{"formula": "P-4m2 CdZnTe2(100) [zincblende (110)] on I4/mmm Ca4Bi2O(001)", "xc": "r2SCAN+rVV10 with HSE06 band edges", "valence band offset of CdZnTe2 with respect to Ca4Bi2O [eV]": -1.07, "conduction band offset of CdZnTe2 with respect to Ca4Bi2O [eV]": -0.465}
{"formula": "I4/mcm BaTe2(112) on P63/mmc InSe(0001)", "xc": "r2SCAN+rVV10 with HSE06 band edges", "valence band offset of BaTe2 with respect to InSe [eV]": 1.31, "conduction band offset of BaTe2 with respect to InSe [eV]": 1.27}
{"formula": "Fm-3m K2SiF6(110) on P42/mnm SnO2(100), fit 2", "xc": "r2SCAN+rVV10 with HSE06 band edges", "valence band offset of K2SiF6 with respect to SnO2 [eV]": -2.34, "conduction band offset of K2SiF6 with respect to SnO2 [eV]": 5.01}
{"formula": "LiRhO2 (0001) (R-3m)/ZrO2 (111) (Fm-3m) interface", "xc": "r2SCAN+rVV10 with HSE06 band edges", "valence band offset of LiRhO2 with respect to ZrO2 [eV]": 3.43, "conduction band offset of LiRhO2 with respect to ZrO2 [eV]": 1.82}
{"formula": "P-4m2 AlInP2(112) [zincblende (110)] on Pm-3m BaSnO3(110), fit 3", "xc": "r2SCAN+rVV10 with HSE06 band edges", "valence band offset of AlInP2 with respect to BaSnO3 [eV]": 2.83, "conduction band offset of AlInP2 with respect to BaSnO3 [eV]": 2.43}
{"formula": "P4/nmm SrHBr(001) on F-43m InP(110), fit 2", "xc": "r2SCAN+rVV10 with HSE06 band edges", "valence band offset of SrHBr with respect to InP [eV]": -1.41, "conduction band offset of SrHBr with respect to InP [eV]": 1.98}
{"formula": "BiCuS2 (001) (Pnma)/LaP (100) (Fm-3m) interface", "xc": "r2SCAN+rVV10 with HSE06 band edges", "valence band offset of BiCuS2 with respect to LaP [eV]": -1.09, "conduction band offset of BiCuS2 with respect to LaP [eV]": 0.0350}
{"formula": "C (111) (Fd-3m)/BaF2 (111) (Fm-3m) interface", "xc": "r2SCAN+rVV10 with HSE06 band edges", "valence band offset of C with respect to BaF2 [eV]": 4.62}
{"formula": "La2SiO5 (10-1) (P21/c)/Ca4P2O (110) (I4/mmm) interface", "xc": "r2SCAN+rVV10 with HSE06 band edges", "valence band offset of La2SiO5 with respect to Ca4P2O [eV]": -3.66, "conduction band offset of La2SiO5 with respect to Ca4P2O [eV]": 0.545}
{"formula": "ZrO2 (001) (P42/nmc)/Pb2ZrTiO6 (110) (I4mm) [perovskite (100)] interface", "xc": "r2SCAN+rVV10 with HSE06 band edges", "valence band offset of ZrO2 with respect to Pb2ZrTiO6 [eV]": -1.54}
{"formula": "Pnma SrCO3(100) on P-3m1 HfSe2(0001)", "xc": "r2SCAN+rVV10 with HSE06 band edges", "valence band offset of SrCO3 with respect to HfSe2 [eV]": -1.23, "conduction band offset of SrCO3 with respect to HfSe2 [eV]": 4.17}
{"formula": "MgGeAs2 (110) (I-42d)/Nd2O2Te (101) (I4/mmm) interface", "xc": "r2SCAN+rVV10 with HSE06 band edges", "remark": "4f levels left out", "valence band offset of MgGeAs2 with respect to Nd2O2Te [eV]": -0.452, "conduction band offset of MgGeAs2 with respect to Nd2O2Te [eV]": -1.11}